orthorhombic MgNi$_6$As$_2$P$_2$ (Amm2) / LDA (remark: doubtful: it includes the strain energy of another functional's geometry) / energy of mixing from MgNi6As4 and MgNi6P4 in the P-6m2 structure -14.46 meV/atom